Simulation summary

Formula & System & Method & d$_{min}$(C_molecule–Ru_surface) [Å] & z-position of the precursor Hf relative to the top heavy atom of the undisturbed layer [Å] & Bader charge of the adsorbate [e] \\
\hline
bare ruthenium(0001) & bis(cyclopentadienyl)dimethylhafnium adsorbed on a full inhibitor layer of trimethoxy(propyl)silane (bound by Si(nPr)(OMe)3 → SiC6H15O3* + ½ H2; 1.9 per nm²), less one molecule per cell,, slab cell with a surface area of 1.57 nm² & r2SCAN+rVV10 & 2.19 & -1.0 & -0.42 \\